crystal & symmetry & theory & result \\
\hline
CuSn4 & P4/mmm & r2SCAN & ε$_{2}$^inter(3 eV) 4.2; ε$_{2}$^inter(5 eV) 5.2 \\
CaY$_{2}$ScBi$_{4}$ & P2/m, monoclinic & r²SCAN+rVV10 & ε$_{2}$^inter(3 eV) 11; ε$_{2}$^inter(5 eV) 9.5 \\
Mg$_{4}$Pd$_{3}$As & R$\bar{3}$m, rhombohedral & r2SCAN & ε$_{2}$^inter(0.5 eV) 73; ε$_{2}$^inter(0.75 eV) 41; ε$_{2}$^inter(1 eV) 24; ε$_{2}$^inter(1.25 eV) 18; ε$_{2}$^inter(1.5 eV) 20; ε$_{2}$^inter(2 eV) 18 \\
CuAgAu$_{2}$ & Pmm2, orthorhombic & r2SCAN & ε$_{2}$^inter(0.5 eV) 74; ε$_{2}$^inter(0.75 eV) 43; ε$_{2}$^inter(1 eV) 12; ε$_{2}$^inter(1.25 eV) 6.3; ε$_{2}$^inter(1.5 eV) 5.1; ε$_{2}$^inter(2 eV) 6.9 \\
Th2Ni2Te & C2/m & r2SCAN & ε$_{2}$^inter(0.5 eV) 45; ε$_{2}$^inter(0.75 eV) 44; ε$_{2}$^inter(1 eV) 29; ε$_{2}$^inter(1.25 eV) 18; ε$_{2}$^inter(1.5 eV) 13; ε$_{2}$^inter(2 eV) 13 \\
Hf$_{2}$NiGeSi & C2/m, monoclinic & r2SCAN & ε$_{2}$^inter(3 eV) 14; ε$_{2}$^inter(5 eV) 11 \\
La$_{8}$PTe$_{4}$S$_{3}$ & R$\bar{3}$m, rhombohedral & r²SCAN+rVV10 & ε$_{2}$^inter(0.5 eV) 87; ε$_{2}$^inter(0.75 eV) 30; ε$_{2}$^inter(1 eV) 24; ε$_{2}$^inter(1.25 eV) 14; ε$_{2}$^inter(1.5 eV) 5.8; ε$_{2}$^inter(2 eV) 2.4 \\
NbPt$_{3}$Al$_{2}$ & P4/mmm, tetragonal & r2SCAN & ε$_{2}$^inter(3 eV) 15; ε$_{2}$^inter(5 eV) 8.1 \\
Mg$_{2}$IrPd & Fm$\bar{3}$m, cubic & r2SCAN & ε$_{2}$^inter(3 eV) 7.6; ε$_{2}$^inter(5 eV) 5.2 \\
SrZn$_{2}$ & P6$_{3}$/mmc, hexagonal & r2SCAN & ε$_{2}$^inter(3 eV) 8.1; ε$_{2}$^inter(5 eV) 4.8 \\
BaCuN & P4$_{2}$/mmc, tetragonal & r2SCAN & ε$_{2}$^inter(0.5 eV) 1.9; ε$_{2}$^inter(0.75 eV) 2.3; ε$_{2}$^inter(1 eV) 2.8; ε$_{2}$^inter(1.25 eV) 3.9; ε$_{2}$^inter(1.5 eV) 3.7; ε$_{2}$^inter(2 eV) 6.3 \\
zirconium monogermanide & Fm$\bar{3}$m, cubic & r2SCAN & ε$_{2}$^inter(3 eV) 14; ε$_{2}$^inter(5 eV) 9.1 \\
V$_{4}$GeSiC$_{2}$ & P$\bar{6}$m2, hexagonal & r2SCAN & ε$_{2}$^inter(3 eV) 14; ε$_{2}$^inter(5 eV) 16 \\
Ti$_{3}$NbRh$_{2}$ & P4/mmm, tetragonal & r2SCAN & ε$_{2}$^inter(0.5 eV) 86; ε$_{2}$^inter(0.75 eV) 60; ε$_{2}$^inter(1 eV) 56; ε$_{2}$^inter(1.25 eV) 41; ε$_{2}$^inter(1.5 eV) 33; ε$_{2}$^inter(2 eV) 19 \\
La$_{3}$Rh$_{4}$Ga$_{4}$ & C2/m, monoclinic & r2SCAN & ε$_{2}$^inter(3 eV) 14; ε$_{2}$^inter(5 eV) 5.7 \\
BaLaPd2Sb2 & P-3m1 & r²SCAN+rVV10 & ε$_{2}$^inter(0.5 eV) 23; ε$_{2}$^inter(0.75 eV) 13; ε$_{2}$^inter(1 eV) 6.8; ε$_{2}$^inter(1.25 eV) 6.8; ε$_{2}$^inter(1.5 eV) 16; ε$_{2}$^inter(2 eV) 11 \\
Fe$_{2}$RhPt & P4/mmm, tetragonal & r2SCAN & ε$_{2}$^inter(0.5 eV) 21; ε$_{2}$^inter(0.75 eV) 30; ε$_{2}$^inter(1 eV) 43; ε$_{2}$^inter(1.25 eV) 47; ε$_{2}$^inter(1.5 eV) 46; ε$_{2}$^inter(2 eV) 44 \\
Ba$_{3}$Pt$_{2}$Sn$_{4}$ & C2/m, monoclinic & r2SCAN & ε$_{2}$^inter(3 eV) 10; ε$_{2}$^inter(5 eV) 6.2 \\
cubic Laves phase EuPt$_{2}$ & - & r2SCAN & ε$_{2}$^inter(3 eV) 12; ε$_{2}$^inter(5 eV) 5.8 \\
TaAuZn$_{2}$ & P4/mmm, tetragonal & r2SCAN & ε$_{2}$^inter(0.5 eV) 49; ε$_{2}$^inter(0.75 eV) 39; ε$_{2}$^inter(1 eV) 33; ε$_{2}$^inter(1.25 eV) 33; ε$_{2}$^inter(1.5 eV) 23; ε$_{2}$^inter(2 eV) 17 \\
Pd$_{8}$AuGa$_{2}$ & Immm, orthorhombic & r2SCAN & ε$_{2}$^inter(3 eV) 11; ε$_{2}$^inter(5 eV) 4.7 \\
Mg$_{3}$Au$_{12}$In & P4/mmm, tetragonal & r2SCAN & ε$_{2}$^inter(0.5 eV) 78; ε$_{2}$^inter(0.75 eV) 25; ε$_{2}$^inter(1 eV) 11; ε$_{2}$^inter(1.25 eV) 5.8; ε$_{2}$^inter(1.5 eV) 4.2; ε$_{2}$^inter(2 eV) 7.7 \\
MgCoGa$_{5}$ & P4/mmm, tetragonal & r2SCAN & ε$_{2}$^inter(0.5 eV) 55; ε$_{2}$^inter(0.75 eV) 40; ε$_{2}$^inter(1 eV) 36; ε$_{2}$^inter(1.25 eV) 51; ε$_{2}$^inter(1.5 eV) 54; ε$_{2}$^inter(2 eV) 32 \\
La$_{3}$Mg$_{4}$Ni$_{4}$ & Immm, orthorhombic & r2SCAN & ε$_{2}$^inter(0.5 eV) 106; ε$_{2}$^inter(0.75 eV) 65; ε$_{2}$^inter(1 eV) 44; ε$_{2}$^inter(1.25 eV) 29; ε$_{2}$^inter(1.5 eV) 25; ε$_{2}$^inter(2 eV) 19 \\
La$_{2}$Pt$_{3}$P & Fmmm, orthorhombic & r2SCAN & ε$_{2}$^inter(3 eV) 13; ε$_{2}$^inter(5 eV) 8.6 \\
YFeRu & Imma, orthorhombic & r2SCAN & ε$_{2}$^inter(3 eV) 13; ε$_{2}$^inter(5 eV) 6.6 \\
Cu$_{2}$Au$_{3}$Al$_{2}$ & Immm, orthorhombic & r2SCAN & ε$_{2}$^inter(3 eV) 11; ε$_{2}$^inter(5 eV) 5.3 \\
ScCu$_{6}$Au$_{6}$ & Immm, orthorhombic & r2SCAN & ε$_{2}$^inter(3 eV) 11; ε$_{2}$^inter(5 eV) 4.8 \\
ZrTiAl$_{4}$ & F$\bar{4}$3m, cubic & r2SCAN & ε$_{2}$^inter(3 eV) 16; ε$_{2}$^inter(5 eV) 13 \\
As & Im-3m & r2SCAN & ε$_{2}$^inter(0.5 eV) 8.8; ε$_{2}$^inter(0.75 eV) 14; ε$_{2}$^inter(1 eV) 19; ε$_{2}$^inter(1.25 eV) 23; ε$_{2}$^inter(1.5 eV) 31; ε$_{2}$^inter(2 eV) 34 \\
AgAu$_{5}$ & Cm, monoclinic & r2SCAN & ε$_{2}$^inter(0.5 eV) 55; ε$_{2}$^inter(0.75 eV) 12; ε$_{2}$^inter(1 eV) 5.1; ε$_{2}$^inter(1.25 eV) 3.0; ε$_{2}$^inter(1.5 eV) 2.1; ε$_{2}$^inter(2 eV) 2.3 \\
MgNiZn & I4mm, tetragonal & r2SCAN & ε$_{2}$^inter(0.5 eV) 44; ε$_{2}$^inter(0.75 eV) 31; ε$_{2}$^inter(1 eV) 24; ε$_{2}$^inter(1.25 eV) 18; ε$_{2}$^inter(1.5 eV) 15; ε$_{2}$^inter(2 eV) 12 \\